Simulation summary

1. rocksalt-structured GaN with substitutional Sc at a cation fraction of 16.7%, fully relaxed Ga40Sc8N48 supercell, one special quasi-random structure: GGA-PBEsol (remark: the same calculation in r2SCAN+rVV10 missed its lab check) energy referenced to the wurtzite polymorph 580.9 meV per formula unit
2. rocksalt-structured GaN with substitutional Er at a cation fraction of 25%, fully relaxed Ga36Er12N48 supercell, one special quasi-random structure: DFT-LDA (remark: the same calculation in r2SCAN+rVV10 missed its lab check) energy referenced to the wurtzite polymorph 500.4 meV per formula unit
3. rock salt Al0.67Sc0.33N with B on 4.17% of the cation sites, stress-free, one quasi-random Al30Sc16B2N48 cell: DFT-LDA (remark: the same calculation in r2SCAN+rVV10 missed its lab check) energy referenced to the wurtzite polymorph 23.5 meV per formula unit
4. zinc blende GaN doped with 12.5% B on the cation sites, fully relaxed Ga42B6N48 supercell, one special quasi-random structure: GGA-PBEsol (remark: not checked against measurements) energy referenced to the wurtzite polymorph -1.1 meV per formula unit